- a-SiO2, one HCl molecule, at the top of the barrier for crossing a ring of 7 Si and 7 O at one periodic cell's bottleneck, centred 2.22 Å from the nearest atom of the undisturbed structure, closest gas–glass contact H–O 2.04 Å: r²SCAN+rVV10 (remark: a learned potential made the glass) Bader charge of the molecule -0.01 e, bond length in the molecule 1.271 Å, largest displacement of an atom of the glass 0.40 Å, strain energy of the glass 0.61 eV